Computed values

According to PET-OMat-S (machine-learned potential), MnCoNiTl (space group F-43m) has a shear modulus (Hill average) of 42.37 GPa, a Young's modulus (Hill average) of 113.5 GPa, an elastic constant C11 of 141.6 GPa, an elastic constant C12 of 106.3 GPa, an elastic constant C44 of 75.07 GPa and a Poisson's ratio (Hill average) of 0.340. According to vdW-DF2, Sc2Te2S (space group R-3m) has a shear modulus (Hill average) of 15.08 GPa, a Young's modulus (Hill average) of 38.21 GPa, an elastic constant C11 of 73.71 GPa, an elastic constant C12 of 23.18 GPa and an elastic constant C13 of 9.82 GPa. At the DFT-PBEsol level, BaS3 (barium trisulfide) (space group Cmcm) shows a shear modulus (Hill average) of 9.76 GPa, a Young's modulus (Hill average) of 25.73 GPa, a Poisson's ratio (Hill average) of 0.319, a longitudinal speed of sound in a polycrystal of 3.304 km/s and a transverse speed of sound in a polycrystal of 1.704 km/s. According to PET-MAD-S 1.6 (machine-learned potential), Y2GaTe (space group R-3m) has a shear modulus (Hill average) of 22.22 GPa, a Young's modulus (Hill average) of 59.11 GPa, an elastic constant C11 of 81.22 GPa, an elastic constant C12 of 42.29 GPa, an elastic constant C13 of 45.08 GPa and an elastic constant C33 of 97.51 GPa.